MnSnWO$_{6}$ in P$\bar{3}$1c, trigonal
functional: r2SCAN+U
nearest neighbours (W–O): 1.93 Å
nearest neighbours (Sn–O): 2.06 Å
nearest neighbours (Mn–O): 2.24 Å

Ni$_{5}$AuAl$_{6}$ in Cmmm, orthorhombic
functional: r²SCAN
nearest neighbours (Ni–Al): 2.44 Å
nearest neighbours (Au–Al): 2.59 Å

KSmSeS in R3m, rhombohedral
functional: r2SCAN+rVV10
nearest neighbours (Sm–S): 2.83 Å
nearest neighbours (Sm–Se): 2.92 Å
nearest neighbours (K–S): 3.21 Å

C$_{8}$H$_{2}$Br$_{4}$S$_{2}$ in C2/c, monoclinic
functional: r2SCAN+rVV10
nearest neighbours (C–H): 1.08 Å
nearest neighbours (C–C): 1.37 Å
nearest neighbours (C–S): 1.71 Å
nearest neighbours (C–Br): 1.87 Å

Ca5Ni15B4 in P63/mmc
functional: r²SCAN
nearest neighbours (Ni–B): 2.00 Å
nearest neighbours (Ni–Ni): 2.47 Å
nearest neighbours (Ca–Ni): 2.83 Å

TaNi$_{5}$Rh$_{2}$ in Pbam, orthorhombic
functional: r²SCAN
nearest neighbours (Ni–Rh): 2.54 Å
nearest neighbours (Ni–Ni): 2.55 Å
nearest neighbours (Ta–Rh): 2.59 Å

K$_{2}$SnO$_{2}$ in P2$_{1}$2$_{1}$2$_{1}$, orthorhombic
functional: r²SCAN
nearest neighbours (Sn–O): 2.00 Å
nearest neighbours (K–O): 2.66 Å

Ba10LaBi9O30 in P-1
functional: r²SCAN
nearest neighbours (Bi–O): 2.10 Å
nearest neighbours (La–O): 2.35 Å
nearest neighbours (Ba–O): 2.69 Å

CaGeI$_{4}$ in C2/m, monoclinic
functional: r2SCAN+rVV10
nearest neighbours (Ge–I): 3.01 Å
nearest neighbours (Ca–I): 3.10 Å

Hf$_{3}$Zr$_{3}$In$_{2}$ in Pmmm, orthorhombic
functional: r²SCAN
nearest neighbours (Hf–In): 3.13 Å
nearest neighbours (Hf–Zr): 3.13 Å

Sr$_{2}$AgP in R$\bar{3}$m, rhombohedral
functional: r2SCAN+rVV10
nearest neighbours (Sr–P): 3.01 Å
nearest neighbours (Sr–Ag): 3.38 Å

SrMg$_{2}$GeSi in I4mm, tetragonal
functional: r²SCAN
nearest neighbours (Ge–Si): 2.51 Å
nearest neighbours (Mg–Si): 2.73 Å
nearest neighbours (Sr–Ge): 3.42 Å

Ce$_{2}$Fe$_{17}$H$_{3}$ in R$\bar{3}$m, rhombohedral
functional: r²SCAN
nearest neighbours (Fe–H): 1.89 Å
nearest neighbours (Fe–Fe): 2.40 Å
nearest neighbours (Ce–H): 2.50 Å

U$_{2}$As in P2$_{1}$/m, monoclinic
functional: r²SCAN
nearest neighbours (U–U): 2.55 Å
nearest neighbours (U–As): 2.94 Å

V$_{3}$SiS$_{6}$ in P6$_{3}$/mcm, hexagonal
functional: r²SCAN
nearest neighbours (Si–S): 2.36 Å
nearest neighbours (V–S): 2.36 Å

Mg$_{8}$Pd$_{2}$Au in Immm, orthorhombic
functional: r²SCAN
nearest neighbours (Mg–Pd): 2.77 Å
nearest neighbours (Mg–Au): 2.88 Å

Bi2ZnPdO6 in R3
functional: r²SCAN
nearest neighbours (Pd–O): 2.01 Å
nearest neighbours (Zn–O): 2.01 Å
nearest neighbours (Bi–O): 2.31 Å

BaSrSiO$_{4}$ in P2$_{1}$/m, monoclinic
functional: r²SCAN
nearest neighbours (Si–O): 1.64 Å
nearest neighbours (Sr–O): 2.49 Å
nearest neighbours (Ba–O): 2.74 Å

C$_{9}$H$_{14}$CdN$_{3}$NaO$_{10}$ in P$\bar{1}$, triclinic
functional: r2SCAN+rVV10
nearest neighbours (O–H): 0.97 Å
nearest neighbours (C–H): 1.09 Å
nearest neighbours (C–O): 1.22 Å
nearest neighbours (C–N): 1.35 Å
nearest neighbours (Cd–N): 2.21 Å
nearest neighbours (Na–O): 2.33 Å

C$_{32}$H$_{26}$N$_{2}$O$_{12}$ in P$\bar{1}$, triclinic
functional: r2SCAN+rVV10
nearest neighbours (H–N): 1.01 Å
nearest neighbours (H–O): 1.01 Å
nearest neighbours (C–H): 1.08 Å
nearest neighbours (C–O): 1.20 Å
nearest neighbours (C–C): 1.38 Å
nearest neighbours (C–N): 1.38 Å

Sr$_{2}$PdAg$_{3}$Sn$_{4}$ in P$\bar{4}$m2, tetragonal
functional: r²SCAN
nearest neighbours (Ag–Sn): 2.71 Å
nearest neighbours (Pd–Sn): 2.71 Å
nearest neighbours (Sr–Sn): 3.58 Å

NpPa₂AcO₈ in I4̄m2
functional: r²SCAN
nearest neighbours (Pa–O): 2.32 Å
nearest neighbours (Np–O): 2.44 Å
nearest neighbours (Ac–O): 2.52 Å

Rb$_{2}$SeS in Cmcm, orthorhombic
functional: r2SCAN+rVV10
nearest neighbours (Se–S): 2.27 Å
nearest neighbours (Rb–S): 3.28 Å

Mg$_{2}$In$_{5}$Ga$_{2}$ in P$\bar{1}$, triclinic
functional: r²SCAN
nearest neighbours (In–Ga): 2.86 Å
nearest neighbours (Mg–Ga): 2.87 Å